Computed values

Within r2SCAN-D4//ωB97X-D3(BJ), the gas-phase ion-pair formation e⁻ + ScMe2(OH) → ScMe2⁺ + OH⁻ + e⁻ (remark: not checked against measurements) is found to have a reaction threshold energy from thermochemistry at 0 K of 9.72 eV.

The reaction F(g) → F(surface) on initially bare Si0.5Ge0.5(100), with buckled dimers (p(2×2)), after adsorbing 16.3 F per nm² (lateral cell area of 1.23 nm²) was studied in rev-vdW-DF2//r2SCAN+rVV10 (remark: r2SCAN+rVV10 missed its lab check on metals; a rebuilt layer, which a real surface needn't reach; one random arrangement of the alloy), where its average ΔE of reaction over the coverage range from zero to the present coverage equals -5.28 eV.

The point defect F_{N} in wurtzite GaN (1×10²⁰ cm⁻³ neutral defects, fluorine relaxed off-site into a vacancy–interstitial-like configuration) was studied in PBEsol (partly with r2SCAN force constants) + T-matrix and Boltzmann transport (remark: the same calculation in r2SCAN missed its lab check), where its mean phonon-defect scattering rate at 1 THz (mass perturbation only) equals 0.00024 ns⁻¹, its mean phonon-defect scattering rate at 1.5 THz (mass perturbation only) equals 0.0012 ns⁻¹, its mean phonon-defect scattering rate at 2 THz (mass perturbation only) equals 0.0038 ns⁻¹, its mean phonon-defect scattering rate at 3 THz (mass perturbation only) equals 0.020 ns⁻¹, its mean phonon-defect scattering rate at 4 THz (mass perturbation only) equals 0.084 ns⁻¹ and its mean phonon-defect scattering rate at 6 THz (mass perturbation only) equals 0.099 ns⁻¹.

Within ωB97M-V//ωB97X-D3(BJ), the gas-phase reaction CH3CH2OH + Si(NH2)(OSiH3)3 → NH3 + Si(OSiH3)3(OCH2CH3) (second reactant: a molecular model of an amino group on oxide; surface modeled: silicon oxynitride) (remark: not checked against measurements) is found to have an enthalpy of the singlet transition state relative to the separated reactants at 298 K of 56.0 kJ mol⁻¹.